DFT results

compound	symmetry	functional	lowest optical phonon at the zone centre (negative if imaginary) [cm⁻¹]	mean electronic relative permittivity	long-wavelength refractive index (mean over directions)	birefringence (extraordinary less ordinary index)
tetragonal Ba2O3	I4_1md, No. 109	PBE	43.53	3.999	2.000	-0.010